Calculated properties

At the DFT-PBEsol level, Rh6 on θ-TaN(0001) terminated by a full NH layer in place of the next N (lowest form found, unreacted with the surface) (remark: the same calculation in r2SCAN+rVV10 missed its lab check; includes a change of depth between the clusters; rests on an intact structure that is metastable against reacting with the surface; an idealized termination) shows an energy required to break up into separate 3- and 3-atom clusters on the surface of -1.59 eV.

According to r2SCAN+rVV10, a heterobilayer of HfSSe over HfSe2, stacked AbC CaB, with atomic planes Se, Hf, S from the bottom up in the upper layer (sites lettered from the bottom, anions in capitals, strained to a common lattice) (remark: not checked against measurements) has an E_rel (reference: AbC AbC stacking) of 80.51 meV per unit cell, a spacing of the atomic planes bounding the van der Waals gap of 3.741 Å and an electrostatic potential of the top vacuum region relative to the bottom one of 73.8 mV.

According to DFT-r2SCAN, a pair made of substitutional silicon on the zirconium site and substitutional nitrogen on the oxygen site in monoclinic ZrO2 (in its lowest form at each charge) (remark: not checked against measurements) has a relaxation volume ΔV_rel of the -1 charge state, Fermi energy at the valence band edge of 5.5 Å3, an Ω_rel for q = -1 with EF at the conduction-band minimum of 5.4 Å3, a ∂E^f/∂ε_biax, (001) plane, tensile ε > 0, q = -1, EF = VBM of 88 meV/% and a strain coefficient of the formation energy for uniaxial stress along [100], tension positive, charge state q = -1, EF = VBM of -36 meV/%.

At the HISS level, V_O with added H near the a-SiO2/a-InGaZnO4 interface (5.6 Å into the amorphous SiO2 from interface 2) (remark: one site in one model; the passivant doesn't stay bonded at the defect; its depth differs with its charge; not checked against measurements) shows a binding energy of H relative to a free H atom (positive if bound), charge state +2 before and after binding of 1.48 eV.

According to harmonic transition-state theory on optB88-vdW//rev-vdW-DF2, the reaction Al(C2H5)3* → Al(C2H5)2* + C2H5* on Al/Rh-terminated RhAl(110) precovered with 9.9 F per nm² (1.01 nm² cell) (remark: the same calculation in rev-vdW-DF2 missed its lab check on clean surfaces' barriers; the layer has a lower arrangement that the search missed; the surface itself rearranges; counts from the reactant's rearranged layer; the top may be too high, as its layer is in a higher form than the reactant's; the search may have missed a lower arrangement of the layer; may include a further rebuilding of the surface; any barrier to entering the layer is left out; may be too fast, as any rise to the separated fragments isn't counted) has a log10 of the reactive sticking coefficient at 300 °C, neglecting site blocking by the layer of 0.0.

At the ωB97M-V on a saddle from the learned potential OrbMol-v2 level, GaF3 + SnCl4 → GaClF2 + SnCl3F (gas-phase ligand exchange) (remark: not checked against measurements; DFT didn't confirm this saddle) shows a TS electronic energy relative to the isolated reactants (singlet surface, step 2 of 2) of -75.0 kJ mol⁻¹.

According to LAK on r2SCAN geometries, Zn2SnO4 (P4122) with 25% of the Sn sites occupied by W (3.1×10²¹ cm⁻³) (periodic array of neutral dopants, at the undoped r2SCAN lattice, no spin-orbit coupling) (remark: the same calculation in HSE06 missed its lab check; dopant states pin the Fermi level, so the carrier count is an estimate) has a calculated doped-minus-undoped band gap difference using the host-like band edges of 0.303 eV.

At the transition-state theory with Eckart tunneling on PBE0-D3(BJ)//ωB97X-D3(BJ) level, the oxidative addition RhCl3(g) + CH4(g) → RhH(CH3)Cl3(g) (remark: the same calculation in ωB97M-V missed its lab check on rates; a ground state's spin is unsure; a lower saddle may exist; needs a change of spin, so may be far slower; may be far slower at low pressure; a path in another spin may be far faster) shows a log10 k (k in cm³ molecule⁻¹ s⁻¹, 100 °C, triplet path, high-pressure limit) of -25.2, a log10 k (k in cm³ molecule⁻¹ s⁻¹, 200 °C, triplet path, high-pressure limit) of -22.4, a log10 k (k in cm³ molecule⁻¹ s⁻¹, 300 °C, triplet path, high-pressure limit) of -20.5 and a log10 k (k in cm³ molecule⁻¹ s⁻¹, 400 °C, triplet path, high-pressure limit) of -19.2.

According to harmonic transition-state theory on RPBE//rev-vdW-DF2, (CH3)2NNH2* → N(CH3)2* + NH2* on Mo(110) precovered with 10.7 O atoms/nm² (1.12 nm² cell) (remark: the layer rearranges into a higher form than its reference, and a lower one may exist; the layer has a lower arrangement that the search missed) has a decadic logarithm of the forward rate coefficient in s⁻¹ at 200 °C of 5.8, a decadic logarithm of the forward rate coefficient in s⁻¹ at 300 °C of 7.2 and a decadic logarithm of the forward rate coefficient in s⁻¹ at 400 °C of 8.2.

According to DD-PBE0 on HSE06 geometries, a pair made of substitutional zirconium on the hafnium site and substitutional tungsten on the hafnium site in monoclinic HfO2 (charge +1, spin 1/2, about C1 symmetry, nucleus: Hf with 7 O at 2.04 to 2.28 Å, 3.41 Å from the atom with the most spin) has a local spin population from Voronoi analysis of 0.006 electrons.

According to r2SCAN ΔSCF on r2SCAN+rVV10 geometries, an S atom (in SH; bonded to H, and to Ga of the surface; accepting 2 H bonds from N, donating an H bond to N) of the adsorbed product of the step NH2* + H2S → SH* + NH3 on GaN(10-10) with coadsorbed NH2 and H, one on each first-layer Ga and N atom, respectively (coverage 1.01 per nm²) (remark: not checked against measurements; the product may have lower forms) has a ΔBE(S 2p3/2) vs. gas-phase H2S (reference S bonded to 2 H) of -4.08 eV, a ΔBE_initial(S 2p3/2) vs. S bonded to 2 H in H2S(g) of -1.40 eV and a final-state term of ΔBE(S 2p3/2) vs. gas-phase H2S (reference S bonded to 2 H) of -2.68 eV.

According to PBEsol on r2SCAN+rVV10 geometries, a shorted capacitor of polar (Pca21) ZrO2 (111) between Ru(0001) electrodes (6 cation planes thick, hcp Ru strained to fit the film, abrupt single-domain model, polarization counted from cubic fluorite, with 1/2 H added for each outermost cation at its top interface, polarized away from the top interface) (remark: the same calculation in HSE06 missed its lab check) has an electron barrier Φe at the interface with negative bound polarization charge of 1.44 eV, an electron SBH at the interface on the head side of the polarization vector of 1.58 eV, a Φp (P pointing away from the interface) of 2.36 eV and a p-type SBH (polarization into the interface) of 2.22 eV.

At the r2SCAN+rVV10 level, a w-AlN(0001) parallel-plate capacitor (RhAl(110) plates, shorted, V = 0) (8 cation planes thick, CsCl-type RhAl strained to fit the film, abrupt single-domain model, polarized from bottom to top, with one N vacancy in the outermost layer at the top interface, one per 83 Å², neutral cell, planes counted from the interface that the polarization points away from) (remark: not checked against measurements; the electrode is strained by up to 6.4%) shows an out-of-plane polar displacement of cations relative to anions in cation layer 1 of 0.57 Å, an out-of-plane polar displacement of cations relative to anions in cation layer 2 of 0.58 Å, an out-of-plane polar displacement of cations relative to anions in cation layer 3 of 0.58 Å, an out-of-plane polar displacement of cations relative to anions in cation layer 4 of 0.58 Å, an out-of-plane polar displacement of cations relative to anions in cation layer 5 of 0.58 Å and an out-of-plane polar displacement of cations relative to anions in cation layer 6 of 0.58 Å.

According to DD-RSH-CAM, substitutional rhodium on the lead site in Pb2ZrTiO6 (R3m) (on the 3a site with 9 O neighbours at a mean 2.77 Å) has a 0–0 transition energy for hole capture starting from charge state -1 of 2.36 eV, a relaxation energy for hole capture in charge state -1 of 0.81 eV, a mean phonon energy of the q → q + 1 hole-capture transition with q = -1 of 47 meV, a classical barrier height Eb for nonradiative h⁺ capture at q = -1 of 0.75 eV, a peak photon energy emitted if hole capture by the -1 charge state is radiative of 1.55 eV and an emission FWHM at 300 K for hole capture in charge state -1 of 0.54 eV.

According to DFT-r2SCAN, an oxygen vacancy close to the interface between amorphous SiO2 and (010) β-Ga2O3 (2.4 Å into the β-Ga2O3 from interface 1, at a site bonded to 4 Ga, Fermi level at the VBM of β-Ga2O3, against O2 molecules) (remark: one site in one model; not checked against measurements) has a ΔHf (q = +2) of -0.63 eV, a ΔHf (q = +1) of 2.12 eV and a ΔHf (q = 0) of 4.21 eV.

At the RPBE//r2SCAN+rVV10 level, the etch step (*O)SiF3 + HF(g) → *OH + SiF4(g) (HF breaking the last Si-O back bond, with a neighbouring group of the surface as the proton's relay; once the site has reacted with 2 HF) on hydroxylated α-quartz SiO2(10-10) with 7.6 vicinal silanols nm⁻² (1.31 nm² cell) (remark: r2SCAN+rVV10 missed its lab check on barriers; a higher saddle may lie on the way; other bonds change too; the saddle covers only a later part of the step; the saddle covers only part of the step) shows an Ea,rev (from adsorbed products) of 1.04 eV.

According to RPBE//r2SCAN+rVV10, the etch step (*Si)3SiBr + Cl(g) → Si-Cl-Si, with the radical bridging the two atoms whose bond has parted (Cl• breaking the Si-Si back bond) on Si(111), with one Br on each top Si atom (1.15 nm² cell) (remark: r2SCAN+rVV10 missed its lab check on barriers; a higher saddle may lie on the way; a lower path may exist; any barrier to the etchant's arrival is left out; semilocal DFT tends to lower or remove radicals' barriers; the saddle covers only a later part of the step; the saddle covers only part of the step) has a backward barrier from an intermediate of 0.11 eV.

At the r2SCAN-D4//ωB97X-D3(BJ) level, the reactant complex of the gas-phase protolysis Ru(acac)3 + HCl → Ru(acac)2Cl + Hacac (doublet; Hacac: acetylacetone (enol), acac: acetylacetonate) (remark: not checked against measurements) shows an enthalpy change from the free reactants at 298 K of -36.7 kJ mol⁻¹.

According to r2SCAN on r2SCAN+rVV10 geometries, a surface Ga atom (bonded to 3 As, and to Cl of the adsorbate; 0.2 Å below the adsorbate-free surface's top heavy atom) beside reacted SiHCl3 (split into Cl2HSi (on As) and Cl (on Ga)) on GaAs(110) (clean surface) (coverage 0.74 per nm²) (remark: other products may be lower) has a Bader effective charge of gallium in the ground state of 0.95 e and a final-state partial charge on Ga from Bader analysis, including the charge of the core hole of 0.95 e.

According to RPBE//r2SCAN+rVV10, the reaction Cd* + 2 F* + 2 HNMe2(g) → Cd vacancy + Cd(NMe2)2(g) + 2 HF(g) at a top Cd atom (originally bonded to 7 F) on (111) CdF2 (1.50 nm² cell) (remark: r2SCAN+rVV10 missed its lab check on which materials etch) has a ΔE_overall per atom removed of 3.87 eV.

At the LDA + Kubo-Greenwood on PBEsol geometries level, S randomly substituted for Rh in Rh (Fm-3m) (2.9 per 100 lattice sites, atoms at rest, averaged over directions) (remark: not fully relaxed) shows a residual resistivity ρ0 of 12.3 μΩ cm and a residual resistivity per unit defect concentration of 4.3 μΩ cm per % of sites.

At the RPBE//rev-vdW-DF2 level, *MoI3 → *MoI2 + *I on Mo5Si3(110) (Si-terminated) (remark: this method puts whole depositions too far uphill) shows a reaction energy E_rxn, non-interacting separate adsorbates of -0.35 eV.

According to DFT-r2SCAN, an O atom (bonded to 2 Ga and 1 Zn; 2.50 Å from the defect) at an O vacancy (charge +2; the missing O was bonded to 3 Ga; nearest metals Ga at 2.3 Å, Ga at 2.3 Å, Ga at 2.9 Å, Ga at 3.0 Å and Zn at 3.3 Å) in a-Ga-Zn-O (cation ratio Ga:Zn = 5:1) (remark: such values missed their lab check; a learned potential made the glass; includes a lasting rearrangement of the glass) has a ¹⁷O quadrupole coupling constant (C_Q) of 6.87 MHz and an asymmetry parameter η of the electric field gradient tensor of 0.56.

At the G0W0@ωB97X-D3(BJ)//ωB97X-D3(BJ) level, gaseous GaF3 (name: gallium trifluoride) (remark: not checked against measurements) shows a negative of the energy of occupied level 2 relative to vacuum, counted from the highest, degenerate levels grouped of 15.4 eV, a negative of the energy of occupied level 3 relative to vacuum, counted from the highest, degenerate levels grouped of 16.1 eV, a negative of the energy of occupied level 4 relative to vacuum, counted from the highest, degenerate levels grouped of 16.6 eV, a negative of the energy of occupied level 5 relative to vacuum, counted from the highest, degenerate levels grouped of 18.3 eV, a negative of the energy of occupied level 6 relative to vacuum, counted from the highest, degenerate levels grouped of 29.3 eV and a negative of the energy of occupied level 7 relative to vacuum, counted from the highest, degenerate levels grouped of 36.9 eV.